Crystal  Space group  System  Theory  Remark  Result  experimental value
B6N5As  P-62m  -  rev-vdW-DF2  -  computed band gap 0.8 eV  -
Hg2SSe  P3m1  -  PET-MAD-S 1.6 (machine-learned potential)  -  volume 28 Å^3/atom  -
CuZn4O5  R3m  -  PBE  -  DOS within ~0.2 eV of EF 0.330 states/eV per atom; spin polarisation in the vicinity of the Fermi level -38.48 %; maximum atom-resolved spin moment 0.299 μ_B  -
zinc oxide  -  -  PW91  -  computed band gap 0.8 eV  band gap = 3.3 eV (hexagonal)
Zn4SSeTe2  Cm  -  PET-MAD-S 1.6 (machine-learned potential)  -  volume 25 Å^3/atom  -
InAuRb2I6  Fm-3m  -  HSE06  -  computed band gap 0.0 eV  -
In3Sb2As  I-4m2  -  LDA  -  ΔEf -0.1 eV atom⁻¹  -
aluminum nitride  -  ε_biax = +1.6% in the (10-10) plane, all other strains zero  PBEsol  -  computed minimum direct energy gap 3.876 eV  unstrained AlN (wurtzite, P63mc): band gap = 6.2 eV (298 K)
Ga2Ca3O5Cl2  I4/mmm  +2% uniaxial deformation along [110]  PBE+D3(BJ)  -  avg. transverse strain εT -0.571 %  -
vanadium(II) fluoride  P42/mnm  -  mBJ  -  me* 1.81 m0  -
Ti2PbBaO6  P4mm  -  PBEsol  -  volume 13 Å^3/atom  -
AlB2N2P  P3m1  -  PBEsol  -  lowest ω_opt(Γ) (< 0 if imaginary) 197.1 cm-1  -
W3TiSi5  Cm  -  rev-vdW-DF2  -  ΔEf -0.3 eV atom⁻¹  -
Cd5S3Se2  Cm  (001)-plane biaxial strain: -3%  PBE  -  me* 0.09 m0  -
CoFe15  Pm-3m  -  MEAM (force field)  -  volume 12 Å^3/atom  -
barium oxide  P4/nmm  cell parameters taken from PbO  PBE+D3(BJ)  -  computed band gap 2.4 eV  unstrained BaO (Fm-3m): band gap = 4.2 eV (single crystal)
HfCo6Ge6  P6/mmm  -  PBEsol  -  lattice parameter a 4.979 Å; c 7.685 Å; crystallographic density Dx 9.740 g/cm³; average nearest-neighbor distance 2.424 Å  -
Zn2HgCdS4  P3m1  (0001)-plane biaxial strain: -3%  PBE  -  ε⊥ (normal to the (0001) plane) 2.098 %  -
Zn2PBr  -  atomically thin sheet, uniaxial strain εxx = -1.5%, x ∥ shortest lattice vector  PBEsol  doubtful: the gap is so narrow that the bands may be crossed or inverted  computed band gap 0.1 eV  -
platinum(II) sulfide  P42/mmc  (001)-plane biaxial strain: -2%  GW (G₀W₀@PBE)  -  computed band gap 1.0 eV  unstrained PtS (P42/mmc): optical gap = 0.8 eV (298 K)
titanium aluminide  R-3m  -  SCAN  -  DOS within ~0.2 eV of EF 1.052 states/eV per atom; average vF 2.827 10⁵ m/s  -
PbSiO4  C2221  -  PBE  -  ΔEf -1.7 eV atom⁻¹  -
Pb3SnCGe3  Cm  -  r²SCAN  doubtful  DOS within ~0.2 eV of EF 0.102 states/eV per atom  -
dimanganese antimonide  P4/nmm  -  PBEsol  not the ground state; doubtful  spin polarisation in the vicinity of the Fermi level -11.15 %  -